BeZnGe2N4 [I-4] | PBEsol | calculated smallest direct gap: 2.379 eV